Ni7Cd (space group Fm-3m) was studied in TM (remark: doubtful), where its net magnetic moment equals 0.45 μB/atom.
Within LAK, Ni2Si (dinickel silicide) (space group P63/mmc, No. 194) (on the lattice of Pt2Si) is found to have a net magnetic moment of 0.11 μB/atom.
RbCrVCl6 (space group P-31m, No. 162) was studied in r²SCAN, where its net magnetic moment equals 0.67 μB/atom.
CaNiO2 (space group P4/mmm, No. 123) (at 12 GPa) was studied in PBEsol+SOC, where its net magnetic moment equals 0.10 μB/atom.
Fe3Ir3Co8 (space group Cmmm, No. 65) (+1.5% uniaxial strain along [010]) was studied in GGA-PBEsol, where its net magnetic moment equals 1.46 μB/atom.
BaCrV2O8 (space group P-3m1, No. 164) (on the lattice of BaMoV2O8) was studied in r²SCAN, where its net magnetic moment equals 0.17 μB/atom.
VCrPt6 (space group P4/mmm, No. 123) (+1.5% biaxial strain in the (001) plane) was studied in r²SCAN, where its net magnetic moment equals 0.53 μB/atom.
Fe6InSi (space group R-3m) (on the lattice of Fe6AlSi) was studied in GGA-PBEsol, where its net magnetic moment equals 1.30 μB/atom.